Computed values

PET-OMat-S (machine-learned potential) predicts that Zr2TiRh3 (Immm, orthorhombic) (uniaxially strained by +3% along [001]) has an energy relative to the unstrained cell of 6.586 meV/atom and a uniaxial stress, positive in tension of 4.048 GPa.
r²SCAN+D3(BJ) predicts that C5H10N10O2 (P-1, triclinic) has a lowest optical phonon at the zone centre (negative if imaginary) of 41.87 cm⁻¹.
SevenNet-l3i5 (machine-learned potential) gives SnB2VO6 (R-3, rhombohedral) (uniaxially strained by -2.4% along [0001]) an energy relative to the unstrained cell of 1.421 meV/atom and a uniaxial stress, positive in tension of -1.710 GPa.
PBEsol gives Pb6STe5 (C2/m, monoclinic) (+2% equibiaxial strain in (010)) a volume of 32.6 Å³/atom.
LDA predicts that Al3Te4 (C2/m, monoclinic) has a volume of 25.7 Å³/atom.
MS2 gives Fe4SiGe3 (Im-3m) (remark: doubtful) a density of states within about 0.2 eV of the Fermi level of 0.156 states/eV per atom.
rMS-RPBEl gives discandium carbide (P-3m1, trigonal) a volume of 18.6 Å³/atom.
PBEsol+SOC gives copper(II) tantalate (P-421m, tetragonal) (remark: doubtful: it includes the strain energy of another functional's geometry) an energy relative to the P42/mnm order of 6.503 meV/atom.
PBEsol gives AgIn2AsS4 (Pmn21, orthorhombic) a formation energy of -0.22 eV/atom.
HSE06 gives Hf3TiTa4Si4 (Amm2) (-1% uniaxial strain along [010]) a density of states within about 0.4 eV of the Fermi level of 0.351 states/eV per atom.
PBEsol gives ordered BaMg0.25Zn0.75Ge (Imm2, orthorhombic) a density of states within about 0.4 eV of the Fermi level of 0.384 states/eV per atom, a shear modulus (Hill average) of 28.24 GPa, a Young's modulus (Hill average) of 69.34 GPa, a Poisson's ratio (Hill average) of 0.228, a longitudinal speed of sound in a polycrystal of 3.872 km/s and a transverse speed of sound in a polycrystal of 2.299 km/s.
r²SCAN predicts that YSc4N5 (R-3m) (+1% uniaxial strain along [1-100]) has a mean transverse strain of -0.182 %.
rVV10 gives C10H12N4O5Te (P1) (remark: doubtful) a hole mass (harmonic mean over directions) of 3.811 m_e.
HSE06 predicts that ordered Cd0.25Hg0.5Zn0.25S (Ama2, orthorhombic) has a density of 6.037 g/cm³, a mean distance to the nearest neighbour of 2.458 Å, a lattice constant a of 8.174 Å, a lattice constant b of 8.191 Å and a lattice constant c of 11.62 Å.
optB88-vdW gives CsGeI2Br (Pmmm) a shear modulus (Hill average) of 9.59 GPa, a Young's modulus (Hill average) of 24.83 GPa, a Poisson's ratio (Hill average) of 0.295, a longitudinal speed of sound in a polycrystal of 2.716 km/s and a transverse speed of sound in a polycrystal of 1.464 km/s.
PBEsol predicts that ordered Mg0.25Hg0.75Se0.25S0.25Te0.5 (Cm, monoclinic) (remark: doubtful: two programs disagree under PBEsol) has a volume of 30.0 Å³/atom.
r²SCAN predicts that Ni7GaAs2 (I4/mmm) (+1% biaxial strain in the (001) plane) has a strain normal to the (001) plane of -1.433 %.
SevenNet-0 (machine-learned potential) predicts that Li4ZrS4 (I-42m) has a formation energy of -1.29 eV/atom.
rVV10 gives Pu4BiAs3 (Pm-3m, cubic) a formation energy of -0.92 eV/atom.
PBEsol gives pyrochlore lead pyrotantalate (Fd-3m, cubic) a theoretical band gap of 1.61 eV.
PET-OMat-S (machine-learned potential) predicts that WCo2Ni2Al5 (R3m, rhombohedral) has a bulk modulus of 162 GPa.
BLYP gives Hf5C4O (Immm, orthorhombic) a density of states within about 0.2 eV of the Fermi level of 0.184 states/eV per atom.
MACE-MPA-0 (machine-learned potential) predicts that NiAs-type scandium monotelluride (uniaxially strained by -1.6% along [11-20]) has an energy relative to the unstrained cell of 1.146 meV/atom and a uniaxial stress, positive in tension of -0.902 GPa.
PBEsol predicts that ordered TiGa0.5Al1.5 (R-3m, rhombohedral) has a volume of 15.5 Å³/atom.
PET-OMAD-S (machine-learned potential) gives Sc3RuIr2Pb3 (P-62m, hexagonal) an elastic constant C44 of 63.96 GPa, a Poisson's ratio (Hill average) of 0.291, a longitudinal speed of sound in a polycrystal of 4.080 km/s, a transverse speed of sound in a polycrystal of 2.216 km/s and an elastic Debye temperature of 276.1 K.
optB88-vdW predicts that GaAlS3 (Cmc21, orthorhombic) (-0.75% equibiaxial strain in (010)) has a theoretical smallest direct gap of 2.717 eV.
SCAN+rVV10 gives Ta6Bi2P (P-62m, hexagonal) a density of states within about 0.2 eV of the Fermi level of 0.514 states/eV per atom.
PBEsol gives Mo4CuGeC2 (P-6m2, hexagonal) a formation energy of -0.02 eV/atom.
MACE-MPA-0 (machine-learned potential) predicts that Al7Sb5As2 (R3m) has an elastic constant C44 of 23.08 GPa, a Poisson's ratio (Hill average) of 0.304, a Vickers hardness (empirical estimate) of 3.882 GPa, a longitudinal speed of sound in a polycrystal of 4.765 km/s, a transverse speed of sound in a polycrystal of 2.528 km/s and an elastic Debye temperature of 277.2 K.
rVV10 gives C6Cl2N4S2 (P21/c, monoclinic) (pressurized to 2 GPa) a hole mass (harmonic mean over directions) of 2.956 m_e.
PBEsol+SOC predicts that Fe7Mn (Pmmm, orthorhombic) has a density of states within about 0.2 eV of the Fermi level of 1.179 states/eV per atom, a largest spin moment on one atom of 2.314 μB and a largest orbital moment on one atom, in size of 0.055 μB.
vdW-DF-cx gives Mg2ZnHgTe4 (Pmm2) (remark: doubtful: it includes the strain energy of another functional's geometry) an energy relative to the Pm order of 2.993 meV/atom.